Simulation summary

ordered Hf$_{0.2}$Zr$_{0.8}$N (space group Immm) by SCAN → density of states within about 0.2 eV of the Fermi energy 0.306 states/eV per atom
NbO$_4$W (space group Cmmm) by GGA-PBEsol → formation energy from the elements -2.26 eV/atom
rock-salt RbCl (space group Fm-3m) by r²SCAN → unit-cell parameter a 6.611 Å, density 2.780 g/cm^3, average distance from each atom to its closest neighbor 3.306 Å, d$_{min}$(Cl–first shell) 3.306 Å, longest center-to-vertex distance in the Cl coordination polyhedron 3.306 Å [measured: a = 6.55 Å, density 2800 kg/m³ (cubic, 298 K)]
S$_3$Se$_3$Sn$_2$Zr (space group Cm) by rev-vdW-DF2 → volume per atom 24.8 Å³ per atom